{"compound": "Zr3Sn intermetallic", "space_group": "I4/mmm", "method": "r2SCAN", "formation energy [eV atom⁻¹]": -0.37}